DFT results

Task: estimate the MACE-MPA-0 (machine-learned potential) result for Pb₄S₂SeTe in R3̄m, No. 166.
Answer: wavenumber of the lowest-lying optical phonon at the Brillouin zone centre (negative if imaginary) 29.26 cm⁻¹

Task: estimate the CHGNet 0.3.0 (machine-learned potential) result for Ba3MnSb2O6 in P-3m1.
Answer: wavenumber of the lowest-lying optical phonon at the Brillouin zone centre (negative if imaginary) 36.56 cm⁻¹

Q: What does DFT (PBEsol) give for BaNiRuGe₂ in I4̄m2, No. 119?
A: The wavenumber of the lowest-lying optical phonon at the Brillouin zone centre (negative if imaginary) is 99.59 cm⁻¹.

Q: What does DFT (PBEsol) give for Ta5Ru6Ni in Immm?
A: The wavenumber of the lowest-lying optical phonon at the Brillouin zone centre (negative if imaginary) is 57.18 cm⁻¹.

Task: estimate the DFT (PBEsol) result for V₃Cr₂Al₂ in R3̄m, No. 166.
Answer: wavenumber of the lowest-lying optical phonon at the Brillouin zone centre (negative if imaginary) 170.9 cm⁻¹

Task: estimate the EAM (force field) result for Zr₂Ag₃ in I4/mmm, No. 139 (remark: doubtful: it relaxed to a cell whose proportions differ from the given one's by over 8%).
Answer: wavenumber of the lowest-lying optical phonon at the Brillouin zone centre (negative if imaginary) 95.76 cm⁻¹

Q: What does DFT (PBEsol) give for TiCrMnAl in F-43m?
A: The wavenumber of the lowest-lying optical phonon at the Brillouin zone centre (negative if imaginary) is 219.9 cm⁻¹.

Q: What does DFT (PBEsol) give for MgScPt in Pnma?
A: The wavenumber of the lowest-lying optical phonon at the Brillouin zone centre (negative if imaginary) is 48.84 cm⁻¹.

Q: What does DFT (PBEsol) give for Sc2Ir3Ga in P-3m1?
A: The wavenumber of the lowest-lying optical phonon at the Brillouin zone centre (negative if imaginary) is 65.37 cm⁻¹.

Task: estimate the PET-OMat-S (machine-learned potential) result for Ca₂VO₄ in Pbam, No. 55.
Answer: wavenumber of the lowest-lying optical phonon at the Brillouin zone centre (negative if imaginary) 82.10 cm⁻¹

Q: What does SevenNet-0 (machine-learned potential) give for MgIrGe in P6̄2m, No. 189?
A: The wavenumber of the lowest-lying optical phonon at the Brillouin zone centre (negative if imaginary) is 61.58 cm⁻¹.

Task: estimate the SevenNet-l3i5 (machine-learned potential) result for Mn5Fe2Ni3 in P4/mmm.
Answer: wavenumber of the lowest-lying optical phonon at the Brillouin zone centre (negative if imaginary) 80.51 cm⁻¹

Task: estimate the WC result for Ba₂CuZn in P6₃/mmc, No. 194.
Answer: wavenumber of the lowest-lying optical phonon at the Brillouin zone centre (negative if imaginary) 25.06 cm⁻¹

Q: What does SevenNet-l3i5+D3(BJ) (machine-learned potential) give for ZrP₂O₆F₂ in P3̄m1, No. 164?
A: The wavenumber of the lowest-lying optical phonon at the Brillouin zone centre (negative if imaginary) is 42.19 cm⁻¹.

Task: estimate the PET-OMat-S (machine-learned potential) result for TaW2Mo in F-43m.
Answer: wavenumber of the lowest-lying optical phonon at the Brillouin zone centre (negative if imaginary) 165.5 cm⁻¹

Q: What does SevenNet-0 (machine-learned potential) give for Sc₃S₂ in R3̄c, No. 167?
A: The wavenumber of the lowest-lying optical phonon at the Brillouin zone centre (negative if imaginary) is 77.11 cm⁻¹.

Task: estimate the PET-OMAD-S (machine-learned potential) result for Zr₂In in P6₃/mmc, No. 194.
Answer: wavenumber of the lowest-lying optical phonon at the Brillouin zone centre (negative if imaginary) 63.95 cm⁻¹

Task: estimate the DFT (PBEsol) result for LiFeCl₄ in I4̄, No. 82.
Answer: wavenumber of the lowest-lying optical phonon at the Brillouin zone centre (negative if imaginary) 48.84 cm⁻¹

Q: What does PET-OMat-S (machine-learned potential) give for Ba₂SrCa in P4mm, No. 99?
A: The wavenumber of the lowest-lying optical phonon at the Brillouin zone centre (negative if imaginary) is 55.52 cm⁻¹.

Task: estimate the DFT (PBEsol) result for FeCoPt4Ni4 in P4mm.
Answer: wavenumber of the lowest-lying optical phonon at the Brillouin zone centre (negative if imaginary) 48.40 cm⁻¹

Q: What does MACE-MPA-0 (machine-learned potential) give for SrSc2In3 in P4/mmm?
A: The wavenumber of the lowest-lying optical phonon at the Brillouin zone centre (negative if imaginary) is 62.87 cm⁻¹.

Q: What does DFT (PBEsol) give for GaAlS₃ in Pnma, No. 62?
A: The wavenumber of the lowest-lying optical phonon at the Brillouin zone centre (negative if imaginary) is 35.44 cm⁻¹.

Q: What does MEAM (force field) give for CoPd₂ in I4/mmm, No. 139?
A: The wavenumber of the lowest-lying optical phonon at the Brillouin zone centre (negative if imaginary) is 158.2 cm⁻¹.

Task: estimate the DFT (PBEsol) result for La₅PAs₄ in Immm, No. 71.
Answer: wavenumber of the lowest-lying optical phonon at the Brillouin zone centre (negative if imaginary) 63.12 cm⁻¹